Task: estimate the ωB97M-V/C-PCM//B3LYP-D4 result for Si-Sn bond oxidation in an aqueous medium with H₂O₂ as the oxidizing agent (SiGeSn represented by a SiF₃-SnH₃ cluster) (3 further explicit waters, etchant at 1 mol/L, multistep oxidation) (remark: this method missed its lab check).
Answer: Δ‡G at 25 °C (greatest increase from the reactants or any preceding local minimum) 77.0 kJ/mol and decadic logarithm of the Eyring–Polanyi rate per bond in s⁻¹ at 25 °C with etchant at 1 mol dm⁻³ -0.7

Task: estimate the r2SCAN-D4/SMD//B3LYP-D4 result for the aqueous cleavage of the Si-C bond of Si(OH)3-CH2SiH3 (a cluster model of SiC or SiCO) by OH⁻ (1 further explicit water, etchant at 1 mol/L, associative path) (remark: this method missed its lab check; the change with temperature is unreliable; with so few waters the separated reactants lie too high, so the etchant seems too reactive).
Answer: decadic logarithm of the Eyring–Polanyi rate per bond in s⁻¹ at 80 °C with etchant at 1 mol dm⁻³ -0.5

Q: What does RPBE-D3//r2SCAN+rVV10 give for CoCp2 adsorbed on fluorinated monoclinic HfO2(001), with 7.6 bridging F per nm² (coverage 0.95 per nm², intact) (remark: not checked against measurements; one of several forms of this termination; the surface is metastable, as it has a lower form)?
A: The adsorption energy (negative if bound) is -0.84 eV.

Task: estimate the rev-vdW-DF2//r2SCAN+rVV10 result for AlEt3 adsorbed on α-quartz SiO2(0001) with 9.7 geminal silanols per nm² (coverage 0.70 per nm², intact) (remark: the same calculation in r2SCAN+rVV10 missed its lab check; counts from the monomer, though the vapour can be largely dimers).
Answer: adsorption energy (negative if bound) -0.97 eV

Q: What does DFT-HSE06 give for H interstitial in amorphous In-Ga-Zn-O (In:Ga:Zn = 1:3:2) (mean over 8 sites with 1 In + 1 Zn around the site, Fermi level at the conduction band minimum, against ½H2) (remark: a learned potential made the glass; not checked against measurements)?
A: The E_f (q = -1, hydride only at q = -1) is 0.91 eV.

Task: estimate the HSE06 on r2SCAN geometries result for an O atom (bonded to 1 In and 2 Ga; 3.06 Å from the defect) at an O vacancy (charge +2; the missing O was bonded to 1 In and 2 Ga; nearest metals Ga at 2.1 Å, In at 2.1 Å, Ga at 2.2 Å, Ga at 2.6 Å and Ga at 3.4 Å) in amorphous indium gallium oxide with an atomic In:Ga ratio of 1:2 (remark: such values missed their lab check; a learned potential made the glass; includes a lasting rearrangement of the glass).
Answer: C_Q (e²qQ/h) of ¹⁷O 5.17 MHz

Task: estimate the DFT-HSE06 result for F on O's site next to interstitial H in alpha-Al2O3 (R-3c) (charge +1, spin 1/2, about C1 symmetry, nucleus: O with 4 Al at 1.84 to 1.99 Å and 1 H at 2.04 Å, 2.04 Å from the atom with the most spin) (remark: this charge is never the stable one).
Answer: isotropic part of the ¹⁷O hyperfine tensor -41.4 MHz, uniaxial hyperfine constant b of the oxygen-17 nucleus (A∥ = a + 2b) -9.46 MHz, nuclear quadrupole coupling constant of ¹⁷O 2.11 MHz, asymmetry parameter of the electric-field-gradient (EFG) tensor 0.66, ∫(ρ↑ − ρ↓) dV over the atom's Voronoi cell 0.052 electrons and PAW-sphere s spin population of the atom 0.005 electrons

Task: estimate the DFT-r2SCAN result for a Si dopant on a Ta site in Ta₄N₅ (tantalum nitride) (I4/m) (remark: not checked against measurements).
Answer: solution energy of Si relative to bulk Si and bulk Ta 2.66 eV

Q: What does B2GP-PLYP-D3(BJ)//ωB97X-D3(BJ) give for the gas-phase dissociative electron attachment e⁻ + Co(PF3)3 → Co(PF3)2⁻ + PF3 (remark: not checked against measurements; the double hybrid and the other functionals disagree; spin-contaminated; a ground state's spin is unsure)?
A: The thermochemical onset at 0 K is 1.10 eV.

Task: estimate the DLPNO-CCSD(T)/CBS//B3LYP-D4 plus ωB97M-V/SMD solvation result for the wet-etch reaction in which aqueous NH₂O⁻ breaks the Si-Si bond of silicon modeled as a Si(SiH₃)(OH)₂-SiH₃ cluster (3 further explicit waters, etchant at 1 mol/L, associative path) (remark: this method missed its lab check).
Answer: ΔG of the reactant complex vs. separated reactants (25 °C) -27.1 kJ/mol, ΔG‡(TS1) vs. separated reactants (Si–O formation, 25 °C) 10.0 kJ/mol, G(first intermediate, adduct) − G(separated reactants) at 25 °C -5.8 kJ/mol, free energy of the second transition state (Si–Si bond breaking) with respect to the isolated reactants at 25 °C 2.8 kJ/mol, ΔG(separated reactants → Int2) at 25 °C, with the bond cleaved and a new substituent on the central atom -13.2 kJ/mol and Gibbs free energy of TS3 (H transfer) relative to the separated reactants at 25 °C -7.8 kJ/mol

Q: What does LAK with a full core hole on r2SCAN geometries give for an O atom (neighbours Ga at 1.88 Å (which has 4 O), Ga at 1.95 Å (4 O), Zn at 2.06 Å (4 O), Zn at 2.23 Å (5 O)) in low-density non-crystalline InGaZnO₄ (mass density 5.53 g/cm³) (defect-free, quenched sample 2, 1 eV broadening, energy scale calibrated to ZnO's measured peak) (remark: such values missed their lab check; a learned potential made the glass)?
A: The O K-edge absorption threshold (taken at a cross-section of 0.25 Mb) is 532.60 eV, the E_centroid (O K-edge XAS, 528–548 eV) is 538.23 eV, the X-ray absorption peak energy Ep (O K edge, 1st of 2 peaks) is 535.1 eV and the E_peak (O K-edge XAS, 2nd of 2 peaks) is 540.1 eV.

Q: What does DFT-r2SCAN give for a Zn atom (bonded to 4 O at 1.92 to 2.06 Å) in amorphous In-Ga-Zn-O (In:Ga:Zn = 1:1:2) (defect-free, quenched sample 3) (remark: such values missed their lab check; a learned potential made the glass)?
A: The ⁶⁷Zn quadrupolar coupling constant C_Q is 29.5 MHz and the EFG tensor asymmetry is 0.33.

Q: What does B2GP-PLYP-D3(BJ)//ωB97X-D3(BJ) give for the gas-phase dissociation SnMe2(CF3) → SnMe2 + CF3 (remark: not checked against measurements)?
A: The ΔE_diss(0 K) is 1.63 eV.

Task: estimate the HSE06 ΔSCF on r2SCAN+rVV10 geometries result for a surface Ti atom (bonded to 6 O, and to F of the adsorbate; 1.5 Å below the adsorbate-free surface's top heavy atom) beside reacted F2 (split into 2 × F (on Ti)) on clean anatase TiO₂(101) (coverage 0.86 per nm²) (remark: its lab check passed, but had no case like this; other products may be lower; less sure for a transition metal in a compound).
Answer: Ti 2p3/2 core-level shift with respect to the substrate line 0.29 eV

Task: estimate the DFT-r2SCAN result for an O atom (bonded to 2 In, 1 Ga and 1 Zn; 2.79 Å from the defect) at interstitial H (charge -1; as H on metal; nearest metals Ga at 1.6 Å, In at 2.5 Å, Zn at 3.3 Å, Zn at 3.3 Å and In at 3.3 Å) in amorphous In-Ga-Zn-O (In:Ga:Zn = 2:2:1) (remark: such values missed their lab check; a learned potential made the glass; usually not the lowest form at this charge).
Answer: C_Q (e²qQ/h) of ¹⁷O 3.17 MHz and EFG tensor asymmetry 0.18

Q: What does r2SCAN+rVV10 give for a vacuum-separated ZrO₂ (011) slab containing 8 cation layers and constructed from the monoclinic structure (space group P21/c) (with 1 H2O taken up on each face per 38 Å² cell) (remark: not checked against measurements)?
A: The expansion (+) or contraction (−) of the 1–2 cation layer spacing relative to bulk (numbering starts at the outermost layer, both faces averaged) is -8.1 %, the expansion (+) or contraction (−) of the 2–3 cation layer spacing relative to bulk (numbering starts at the outermost layer, both faces averaged) is 2.9 %, the expansion (+) or contraction (−) of the 3–4 cation layer spacing relative to bulk (numbering starts at the outermost layer, both faces averaged) is -1.2 % and the expansion (+) or contraction (−) of the 4–5 cation layer spacing relative to bulk (numbering starts at the outermost layer, both faces averaged) is 0.9 %.

Task: estimate the RPBE//rev-vdW-DF2 result for CH₃CH(CH₂)CH₃ group transfer from adsorbed Al(CH₃CH(CH₂)CH₃)(CH₃O) to the Al-terminated Al₃Ta(110) surface leaving adsorbed Al(CH₃O) (remark: this method puts whole depositions too far uphill).
Answer: reaction energy with each species adsorbed separately 0.85 eV

Q: What does HSE06 on r2SCAN geometries give for an O atom (bonded to 4 In; 3.41 Å from the defect) at an O vacancy (charge +2; the missing O was bonded to 3 In; nearest metals In at 2.2 Å, In at 2.6 Å, In at 2.7 Å, In at 3.4 Å and In at 3.7 Å) in glassy In₂O₃ (remark: such values missed their lab check; a learned potential made the glass; includes a lasting rearrangement of the glass)?
A: The C_Q (e²qQ/h) of ¹⁷O is -2.02 MHz.

Q: What does rev-vdW-DF2 give for atomic Cl on the Si-terminated NiSi2(111) surface (2.0 Cl atoms/nm², most stable site)?
A: The lowest of the three vibrational frequencies of Cl (host atoms fixed) is 60 1/cm, the frequency ν of the second stiffest of the three localized Cl modes with the host held fixed is 80 1/cm and the highest of three vibrational eigenfrequencies with only the Cl atom free to move is 317 1/cm.

Task: estimate the PBEsol ΔSCF on HSE06 geometries result for an O atom (bonded to 1 H at 1.07 Å and 3 Ga at 1.92 to 2.09 Å; bonded to the added H; 3.7 Å into the β-Ga2O3 from the interface) at an O vacancy with added H (charge +3; 4.6 Å into the β-Ga2O3 from the interface) in a stack of amorphous Al₂O₃ layer on beta-Ga₂O₃(-201) (remark: atoms' shifts narrowly missed their lab check; one small model of the interface; the glass has partly ordered; includes a wider rearrangement of the stack; atoms move off their sites; the passivant doesn't stay bonded at the defect).
Answer: O 1s binding energy shift with respect to the same atom without the defect 2.11 eV, initial-state contribution to the O 1s core-level shift relative to the same atom without the defect 1.98 eV and screening part of the defect-induced O 1s core-level shift (same atom, with vs. without the defect) 0.13 eV

Q: What does PBEsol on r2SCAN geometries give for Au_Ta in a-Ru₅₀Ta₅₀ (mean over sites) (remark: not checked against measurements; a learned potential made the glass; only 2 sites gave a value)?
A: The E_sub with μ_Au and μ_Ta set to the bulk elements is 0.65 eV.

Task: estimate the PBE0-D3(BJ)/SMD//B3LYP-D4 result for the hydrolysis of the Si–O bond of Si(CH₃)(OH)₂-OSi(OH)₃ (a low-k organosilicate cluster model) in aqueous solution (3 further explicit waters, in pure water, associative path) (remark: this method missed its lab check; in ωB97M-V/SMD it lies below a neighboring minimum, so is no barrier from that side).
Answer: Gibbs activation energy ΔG‡ of TS1 measured from the separate reactants (2 H transfers with formation of the Si-O bond, 25 °C) 90.7 kJ/mol and ΔG_TS2 (Si-O breaking + H transfer, T = 25 °C, relative to the free reactants) 97.1 kJ/mol

Q: What does RPBE//rev-vdW-DF2 give for scission of surface-bound CNH into surface-bound NH and a carbon adatom on the N/Ti termination of TiN(100) (remark: not checked against measurements)?
A: The reaction energy with each species adsorbed separately is 0.88 eV.

Q: What does LAK on r2SCAN geometries give for an O atom (bonded to 2 In and 1 Ga; 3.66 Å from the defect) at interstitial H (charge +1; as a hydroxyl; nearest metals In at 2.6 Å, In at 2.7 Å, Ga at 2.8 Å, In at 2.8 Å and Ga at 2.9 Å) in amorphous In-Ga oxide (In:Ga = 1:1) (remark: such values missed their lab check; a learned potential made the glass)?
A: The C_Q (e²qQ/h) of ¹⁷O is 5.23 MHz.